First-principles data

DFT-HSE06 gives W$_{2}$NbTe$_{2}$Se$_{4}$ (P3m1, no. 156) a calculated band gap E$_{g}$ of 0.00 eV.
DFT-r2SCAN predicts that Na4Tb3BiS8 (R-3m) has a minimum Tb–S interatomic distance of 2.76 Å, a minimum Bi–S interatomic distance of 2.81 Å and a minimum Na–S interatomic distance of 2.89 Å.
r2SCAN+rVV10 gives SbS2 (C2/m) an elastic stiffness constant C$_{11}$ of 68.7 GPa, an elastic stiffness constant C$_{12}$ of 29.9 GPa, an elastic stiffness constant C$_{13}$ of 12.7 GPa, an elastic stiffness constant C$_{22}$ of 80.0 GPa, an elastic stiffness constant C$_{23}$ of 15.8 GPa and an elastic stiffness constant C$_{33}$ of 54.1 GPa.
DFT-r2SCAN gives PtFeSrO$_{6}$ (P312, no. 149) an elastic stiffness constant C$_{11}$ of 215 GPa, an elastic stiffness constant C$_{12}$ of 115 GPa, an elastic stiffness constant C$_{13}$ of 69.1 GPa, an elastic stiffness constant C$_{33}$ of 120 GPa, an elastic stiffness constant C$_{44}$ of 41.8 GPa and an elastic stiffness constant C$_{15}$ of -17.7 GPa.
DFT-r2SCAN gives Bi$_{2}$NiNb$_{4}$ (I4/mcm, no. 140) a compression modulus of 114 GPa.
r2SCAN+rVV10 gives NpTl$_{3}$K$_{2}$S$_{6}$ (C2/m, no. 12) a number of electrons in occupied 3p states per K atom of 6.0, an occupied K 3p band center relative to the valence band maximum of -12.68 eV, a number of electrons in occupied 6s states per Tl atom of 1.8, an occupied Tl 6s band center relative to the valence band maximum of -3.69 eV, a number of electrons in occupied 6p states per Tl atom of 1.0 and a number of electrons in occupied 6d states per Np atom of 3.0.
DFT-r2SCAN gives In$_{2}$AgNb (P4/mmm, no. 123) a mean atomic volume of 19.4 Å³/atom.
DFT-r2SCAN gives GaNi$_{16}$Y$_{2}$ (R3m, no. 160) a compression modulus of 170 GPa.